Simulation summary

Crystal  Symmetry  Case  Method  Remark  Surface energy [J/m2]
Nb8Ru  I4/mmm  (101) surface, 9.2 Å film  PET-OMat-S (machine-learned potential)  -  2.4
beta-SrCN2  R-3m  (11-20) surface, 3.9 Å film  DFT (r2SCAN)  -  0.6
lanthanum tantalum nitride La3Ta2N6  I4/mmm, #139  (101) slab, 7.9 Å thick film  DFT (PBEsol)  -  1.4
NaNiO2 (sodium nickel oxide)  P21/c, #14  (110) slab, 11.7 Å thick film  DFT (PBEsol)  -  1.2
TaAu5 intermetallic  C2/m, #12  (110) slab, 8.3 Å thick film  DFT (r2SCAN)  -  1.3
Mg2Pd4In3 intermetallic  P-3m1, #164  (11-20) slab, 9.1 Å thick film  r2SCAN+SOC  doubtful: it includes the strain energy of another functional's geometry  0.9
magnesium tin antimonide MgSn2Sb2  Cmc21, #36  (100) slab, 9.5 Å thick film  DFT-LDA  doubtful: it includes the strain energy of another functional's geometry  0.5
TiNb2Ru3 intermetallic  P4/mmm, #123  (110) slab, 10.7 Å thick film  r2SCAN+SOC  doubtful: it includes the strain energy of another functional's geometry  2.4
NpNaCO5  Pmn21, #31  (100) slab, 7.3 Å thick film  DFT (r2SCAN)  doubtful: the cell isn't fully relaxed  1.1
RhCo4  I4/mmm  (110) surface, 3.6 Å film  DFT (PBEsol)  -  2.8
Ag5Cu intermetallic  Cm, #8  (010) slab, 4.2 Å thick film  PET-MAD-S 1.6 (machine-learned potential)  -  1.1
gallium germanide Ga5Ge  Cmmm, #65  (100) slab, 11.7 Å thick film  DFT-LDA  -  0.6